Computed values

According to MACE-MPA-0 (machine-learned potential), CaPd<sub>2</sub>PGe (I4mm) has a V/N of 18.0 Å³ per atom.
According to r2SCAN meta-GGA, TlScTe<sub>2</sub> (R3m) has a V/N of 32.1 Å³ per atom.